formula & symmetry & case & theory & calculated band-gap energy [eV] \\
\hline
intermetallic BaPdGa & P21/c, No. 14 & using the CaPdGa cell parameters & HSE06 & 0.00 \\
intermetallic Nb2Fe3Mo & R-3m, No. 166 & - & HISS & 0.00 \\
manganese copper nitride Mn7CuN2 & P4/mmm, No. 123 & - & r2SCAN+SOC & 0.00 \\
Zn3In3Si2TaO14 & P321 & - & HSE06 & 3.63 \\
BiPSr2Zn & Cmc21, No. 36 & at 4 gigapascals & PBEsol & 0.00 \\
C14H9I & Pnma, No. 62 & at 1.5 gigapascals & DD-RSH-CAM & 3.98 \\
cesium copper zirconium telluride Cs2Cu2ZrTe4 & C222, No. 21 & - & HSE06 & 2.02 \\
barium zirconium titanium oxide Ba3ZrTi2O9 & Amm2, No. 38 & at 12 gigapascals & HSE06 & 3.67 \\